DFT-r2SCAN run on ScPt5Ge (space group I4/mmm), (116) surface finished: work function φ = 5.04 eV
DFT-PBEsol run on ReCoB4 (001) (space group No. 51), nonmagnetic calculation finished: work function φ = 4.96 eV